DFT results

At the r2SCAN+rVV10 with HSE06 band edges level, the SnS2/MgAl2S4 vdW heterojunction (remark: this method failed a lab check: barrier for holes) shows a valence band discontinuity ΔEv (positive if higher in the bottom layer) of 1.44 eV. According to r2SCAN+rVV10 with HSE06 band edges, the TiNBr/CdPSe3 vdW heterojunction (remark: this method failed a lab check: barrier for holes) has a valence band discontinuity ΔEv (positive if higher in the bottom layer) of 0.706 eV. According to r2SCAN+rVV10 with HSE06 band edges, the ZrSe2/HfS2 vdW heterojunction (remark: this method failed a lab check: barrier for holes) has a valence band discontinuity ΔEv (positive if higher in the bottom layer) of -0.873 eV. According to r2SCAN+rVV10 with HSE06 band edges, the Bi2Te2Se/GeH vdW heterojunction (remark: this method failed a lab check: barrier for holes) has a valence band discontinuity ΔEv (positive if higher in the bottom layer) of 0.534 eV. According to r2SCAN+rVV10 with HSE06 band edges, the PbI2/Sb2Te3 vdW heterojunction (remark: this method failed a lab check: barrier for holes) has a valence band discontinuity ΔEv (positive if higher in the bottom layer) of 1.64 eV. At the r2SCAN+rVV10 with HSE06 band edges level, the SnSe2/InSe vdW heterojunction (remark: this method failed a lab check: barrier for holes) shows a valence band discontinuity ΔEv (positive if higher in the bottom layer) of 0.0160 eV. According to r2SCAN+rVV10 with HSE06 band edges, the PtSeTe/WTeSe vdW heterojunction (remark: this method failed a lab check: barrier for holes) has a valence band discontinuity ΔEv (positive if higher in the bottom layer) of -0.522 eV. According to r2SCAN+rVV10 with HSE06 band edges, the ZrSeS/MoSSe vdW heterojunction (remark: this method failed a lab check: barrier for holes) has a valence band discontinuity ΔEv (positive if higher in the bottom layer) of 0.628 eV. At the r2SCAN+rVV10 with HSE06 band edges level, the ZrS2/WSeS vdW heterojunction (remark: this method failed a lab check: barrier for holes) shows a valence band discontinuity ΔEv (positive if higher in the bottom layer) of 1.06 eV. According to r2SCAN+rVV10 with HSE06 band edges, the WSTe/ZrS2 vdW heterojunction (remark: unreliable, as it has next to no gap; this method failed a lab check: barrier for holes) has a valence band discontinuity ΔEv (positive if higher in the bottom layer) of -1.78 eV. At the r2SCAN+rVV10 with HSE06 band edges level, the WS2/WSe2 vdW heterojunction (remark: this method failed a lab check: barrier for holes) shows a valence band discontinuity ΔEv (positive if higher in the bottom layer) of 0.603 eV. According to r2SCAN+rVV10 with HSE06 band edges, the phosphorene/WSi2N4 vdW heterojunction (remark: this method failed a lab check: barrier for holes) has a valence band discontinuity ΔEv (positive if higher in the bottom layer) of -0.318 eV. According to r2SCAN+rVV10 with HSE06 band edges, the In2Se3-tet/GeS vdW heterojunction (remark: this method failed a lab check: barrier for holes) has a valence band discontinuity ΔEv (positive if higher in the bottom layer) of 0.0174 eV. At the r2SCAN+rVV10 with HSE06 band edges level, the MoTeSe/HfSSe vdW heterojunction (remark: this method failed a lab check: barrier for holes) shows a valence band discontinuity ΔEv (positive if higher in the bottom layer) of -0.405 eV. According to r2SCAN+rVV10 with HSE06 band edges, the PdS2/PtTe2 vdW heterojunction (remark: this method failed a lab check: barrier for holes) has a valence band discontinuity ΔEv (positive if higher in the bottom layer) of 1.63 eV. According to r2SCAN+rVV10 with HSE06 band edges, the SiH/BiOI vdW heterojunction (remark: this method failed a lab check: barrier for holes) has a valence band discontinuity ΔEv (positive if higher in the bottom layer) of -1.24 eV.